DFT results

h-BN [P63/mmc], C on B's site next to interstitial H, at the measured lattice, charge 0, C3v symmetry, local vibrational mode: the only one, mainly a stretch of C-H by r2SCAN → anharmonic fundamental frequency in the independent-mode approximation 2988 1/cm, anharmonic first-overtone frequency 5861 1/cm, anharmonic fundamental wavenumber with deuterium substituted for hydrogen 2216 1/cm, frequency ratio r = ω_H/ωD including anharmonicity 1.348, percentage change in wavenumber from harmonic to anharmonic -3.8 %
β-Ga2O3 [C2/m], Be_Ga–H_i, charge +1, at a 4-fold site of Ga, C1 symmetry, local vibrational mode: the highest of 3, mainly a stretch of O-H by r2SCAN (remark: a nearby empty level may soften the modes too much) → anharmonic fundamental frequency in the independent-mode approximation 3477 1/cm, anharmonic first-overtone frequency 6777 1/cm, anharmonic fundamental wavenumber with deuterium substituted for hydrogen 2563 1/cm, frequency ratio r = ω_H/ωD including anharmonicity 1.357, percentage change in wavenumber from harmonic to anharmonic -4.7 %
Si, Te_Si–H_i, charge +1, C3v symmetry, local vibrational mode: the highest of 2, mainly a stretch of Si-H by r2SCAN → anharmonic fundamental frequency in the independent-mode approximation 1857 1/cm, anharmonic first-overtone frequency 3626 1/cm, anharmonic fundamental wavenumber with deuterium substituted for hydrogen 1350 1/cm, frequency ratio r = ω_H/ωD including anharmonicity 1.376, percentage change in wavenumber from harmonic to anharmonic -4.6 %
HfZrO4 [Pc], Y_Zr–H_i, polar orthorhombic phase, Hf and Zr in alternate (001) planes, charge 0, C1 symmetry, local vibrational mode: the highest of 3, mainly a stretch of O-H by r2SCAN → anharmonic fundamental frequency in the independent-mode approximation 3388 1/cm, anharmonic first-overtone frequency 6578 1/cm, anharmonic fundamental wavenumber with deuterium substituted for hydrogen 2502 1/cm, frequency ratio r = ω_H/ωD including anharmonicity 1.354, percentage change in wavenumber from harmonic to anharmonic -5.2 %